Calculated properties

Calculations on LiBrF6 (space group R-3m) with HSE06 (remark: doubtful: two programs disagree under PBEsol) yield a calculated direct gap E$_{g}$,dir of 4.840 eV. With LDA, we obtain for ZrTi$_{3}$S$_{8}$ (space group R$\bar{3}$m, No. 166) an average volume per atom of 18.9 Å³/atom. With LDA, we obtain for GaP (space group P$\bar{6}$m2, No. 187) an E$_{form}$ of 0.06 eV per atom. Experiment gives GaP (sphalerite, F-43m) a formation enthalpy of -24.4 kcal/mol (298 K, dissociation pressure). With r²SCAN, we obtain for Sn$_{2}$O$_{3}$ (space group P2$_{1}$/c, No. 14) (-2.25% isotropic strain within the (001) plane) a strain energy of 9.991 meV per atom and an average in-plane stress (tensile positive) of -5.163 GPa. Calculations on InGa$_{2}$BSb$_{3}$P (space group Cm, No. 8) (+2% isotropic strain within the (010) plane) with r²SCAN (remark: doubtful: the k-mesh, or the interpolation on it, may be too coarse; without LO-TO splitting) yield a highest optical phonon frequency at Γ of 546 cm⁻¹. With rVV10, we obtain for VTe$_{2}$ (space group R3m, No. 160) a net magnetic moment μ of 0.31 μB per atom. With MS0, we obtain for BaV2As2O11 (space group R-3m) an average volume per atom of 14.4 Å³/atom. Calculations on Pb$_{4}$ZnCuO$_{6}$ (space group C2/m, No. 12) (using the Ba$_{4}$ZnCuO$_{6}$ cell parameters) with r²SCAN yield a mean distance to the closest neighbouring atom of 2.052 Å and an avg. NN distance at the Pb site (7 neighbors) of 2.777 Å. Calculations on HfCuGa (space group Immm, No. 71) with HSE06 yield a calculated band gap of 0.00 eV. With PBEsol+DMFT, we obtain for Sc$_{3}$Rh$_{2}$ (space group P$\bar{3}$m1, No. 164) (using the Sc$_{3}$Pt$_{2}$ cell parameters) a largest local d moment surviving at long times in the paramagnet of 0.000 μ_B, a largest instantaneous d-shell moment m$_{inst}$ of 1.159 μ_B and a mass enhancement m*/m of 1.008. With rev-vdW-DF2, we obtain for WTiSe3Te (space group P3m1) (-1.5% biaxial strain in the (0001) plane) a calculated band gap of 0.00 eV. Calculations on Mn$_{5}$Ru (space group Cmmm, No. 65) with r²SCAN (remark: doubtful: it relaxed to a cell whose proportions differ from the given one's by over 8%) yield a speed of sound (longitudinal, polycrystalline) of 5.109 km s⁻¹, a transverse elastic wave velocity in the polycrystal of 3.060 km s⁻¹ and a θ$_{D}$ from the mean sound velocity of 423.0 K.